Simulation summary

Compound & Case & Method & Remark & Vacancy-mediated migration barrier into an adjacent Ta vacancy [eV] \\
\hline
amorphous Ir45Ta55 with one Ta atom replaced by Ge & mean value over the sites sampled & PBEsol on r2SCAN geometries & not checked against measurements; a learned potential made the glass; some hops end in hardly any well; only 2 sites gave a value; sites were chosen for an easy hop of the host's atom & 0.25 \\
amorphous Ta39Al14N47 with one Ta atom replaced by Pt & mean value over the sites sampled & RPBE on r2SCAN geometries & not checked against measurements; a learned potential made the glass; some hops don't start from their lowest state; sites were chosen for an easy hop of the host's atom & 1.12 \\